Computed values

When LiBC (space group P6₃/mmc) is calculated with PBEsol, on the structure from HSE06, the electronic permittivity in PBEsol is 11.89.

We ran PBEsol, on the structure from r2SCAN on Sr₂Mn₂O₅ (space group Pbam) and found that its electronic permittivity in PBEsol is 8.69.